Simulation summary

* neutral Ti atom interacting with a neutral Ga atom in vacuum, lowest electronic state found, relative to the separate atoms: scalar-relativistic Hartree-Fock (remark: not checked against measurements) interaction energy at a separation of 2 Å 2.139 eV, interaction energy at a separation of 2.2 Å 0.809 eV
* neutral Zr atom interacting with a neutral Cd atom in vacuum, lowest electronic state found, relative to the separate atoms: scalar-relativistic MP2 (remark: not checked against measurements) interaction energy at a separation of 1.6 Å 19.78 eV, interaction energy at a separation of 1.8 Å 9.471 eV, interaction energy at a separation of 2 Å 4.417 eV, interaction energy at a separation of 2.2 Å 1.885 eV, interaction energy at a separation of 2.4 Å 0.669 eV, interaction energy at a separation of 2.6 Å 0.142 eV